With r2SCAN, we obtain for K2H2P2O6·H2O (No. 14) an energy above the ground-state hull of 52 meV per atom, a cohesive energy of 4.33 eV atom⁻¹ and a crystallographic density Dx of 2.16 g/cc. Calculations on Ac2ONBr (No. 119) with r2SCAN+rVV10 yield a mn* parallel to the (001) plane of 0.30 m_0 and an electron m* (∥ c) of 3.7 m_0.